DFT results

compound; symmetry; case; method; remark; result
reaction of ScCl₃ with HI to form ScCl₂I and HCl in the gas phase; -; -; collision-limit rate theory on PBE0-D3(BJ)//ωB97X-D3(BJ); "the same calculation in ωB97M-V missed its lab check on rates; no saddle was found, and the real rate may be far lower"; "log10 of an upper bound on the rate constant in cm³ molecule⁻¹ s⁻¹ (100 °C, high-pressure limit) -10.4; log10 of an upper bound on the rate constant in cm³ molecule⁻¹ s⁻¹ (200 °C, high-pressure limit) -10.1; log10 of an upper bound on the rate constant in cm³ molecule⁻¹ s⁻¹ (300 °C, high-pressure limit) -10.0; log10 of an upper bound on the rate constant in cm³ molecule⁻¹ s⁻¹ (400 °C, high-pressure limit) -9.9"
cubic MgO; Fm3̄m; O-site N, charge +2, spin 1/2, about C2v symmetry, nucleus: Mg with 5 O at 1.93 to 2.16 Å and 1 N at 1.98 Å, 1.98 Å from the atom with the most spin, mean of 2 alike; HSE06; this charge is never the stable one; "quadrupole coupling eQVzz/h of ²⁵Mg 10.9 MHz; field-gradient asymmetry η 0.63; net spin on the atom (in its Voronoi cell) -0.003 electrons; net s spin on the atom (in its PAW sphere) -0.001 electrons; net p spin on the atom (in its PAW sphere) -0.002 electrons; net d spin on the atom (in its PAW sphere) -0.001 electrons"
decomposition of surface-bound SiHF₂ to SiF₂* and H* on Ru/Si-terminated CsCl-type RuSi (110); -; -; harmonic transition-state theory on rev-vdW-DF2; this method missed its lab check on barriers; "log10 of the forward rate constant in s⁻¹ (200 °C) 9.2; log10 of the forward rate constant in s⁻¹ (300 °C) 10.0; log10 of the forward rate constant in s⁻¹ (400 °C) 10.6; log10 of the backward rate constant in s⁻¹ (300 °C, per site at unit coverages) 10.7"
Σ5 (001) twist grain boundary in diamond-cubic Si; -; -; r2SCAN; from thin grains and few k-points, so it can be tenths of an eV off; computed band gap 1.05 eV
a vacancy of O at the 180° domain wall on (010) in polar orthorhombic (Pca21) Hf0.5Zr0.5O2; -; with the tetragonal pattern reversed and the polar layers in register, which is locally Pbca, cations ordered in planes that alternate along c, charge 0, defect at (0.25, 0.75, 0.25) of the non-polar parent's cell, 3-fold O site, one defect per 53 Å² of wall, wall moving with oxygen crossing the cation plane; HSE06 on r2SCAN+rVV10 geometries; not checked against measurements; "barrier for the wall to step through the defect (easier direction) 0.780 eV; barrier for the wall to step through the defect (harder direction) 0.838 eV; highest overall climb for the wall to pass the defect (easier direction) 0.893 eV; highest overall climb for the wall to pass the defect (harder direction) 0.904 eV; barrier for the same area of wall without the defect 0.849 eV"
amorphous In-Ga-Zn-O (In:Ga:Zn = 3:2:1); -; "O atom (bonded to 2 In and 2 Ga; 3.37 Å from the defect) at an O vacancy holding one H (charge -1; as H on metal; the missing O was bonded to 2 In and 1 Zn; nearest metals In at 2.0 Å, Zn at 2.3 Å, In at 2.5 Å, Ga at 2.8 Å and Ga at 3.4 Å)"; LAK on r2SCAN geometries; "such values missed their lab check; a learned potential made the glass; it may ionize in a larger cell; metals trap two of the electrons, and in HSE06 such forms are almost never as stable as charge +1"; quadrupole coupling C_Q of ¹⁷O -2.84 MHz
Sn-alloyed CaTiO₃ perovskite with 3 Sn on the Ti sublattice per 8 formula units; -; stress-free P1 structure, one SQS configuration; r2SCAN+rVV10; not checked against measurements; "effective coordination number of Sn 6; largest displacement of Sn from its ideal site 0.01 Å; mean bond length of Ti 1.958 Å; shortest bond of Ti 1.881 Å; effective coordination number of Ti 5.8; largest displacement of Ti from its ideal site 0.09 Å"
bare, unpassivated amorphous InGaZnO₄; -; "surface Ga atom (bonded to 4 O, and to N of the adsorbate; 1.7 Å below the adsorbate-free surface's top heavy atom) beside intact adsorbed HfCp(NMe2)3, surface concentration Γ = 0.86 nm⁻²"; r2SCAN ΔSCF on r2SCAN+rVV10 geometries; "its lab check passed, but had no case like this; one small patch, and a learned potential made the glass"; "core-level Ga 2p3/2 binding-energy shift (relative to the substrate's own line) -0.19 eV; initial-state part of the Ga 2p3/2 shift (relative to the substrate's own line) -0.22 eV; final-state (screening) part of the Ga 2p3/2 shift (relative to the substrate's own line) 0.03 eV"
layer of adsorbed SiCl on Si-terminated hexagonal MoSi₂(101̄1); -; slab cell with a surface area of 1.07 nm²; rev-vdW-DF2; "not checked against measurements; at best metastable in rev-vdW-DF2"; mean formation energy per adsorbate (11.2 per nm², against SiH4(g), HCl(g) and H2(g)) -0.86 eV
gaseous CHFBr2⁻; -; doublet, in loosely held pieces, anion of: dibromofluoromethane; ωB97X-D3(BJ); -; "C-H distance 1.101 Å; C-F distance 1.340 Å; shortest C-Br distance 1.885 Å"
gas-phase reaction CoCp(CO)2 + SiCl(OSiH3)3 → CoCl(CO)2 + Si(OSiH3)3(cyclo[CHCHCHCHCH]); -; "second reactant: a molecular model of a chloride; surface modeled: silica"; ωB97X-D3(BJ); -; "Co-C distance (reacting bond in the first reactant) 2.06 Å; Co-C Mayer bond order (reacting bond in the first reactant) 2.08; Hirshfeld charge on the Co in the first reactant 0.00 e; Si-Cl distance (reacting bond in the second reactant) 2.06 Å; Si-Cl Mayer bond order (reacting bond in the second reactant) 1.12; Hirshfeld charge on the Si at the reaction site in the second reactant 0.57 e"
BuOH adsorbed on bare β-Mo2N(001); -; coverage 0.69 per nm², intact; r2SCAN+rVV10; the surface is metastable, as it has a lower form; "shortest bond from adsorbate O to surface Mo 2.27 Å; largest change in C-O bond length on adsorption 0.023 Å; largest change in C-H bond length on adsorption 0.013 Å"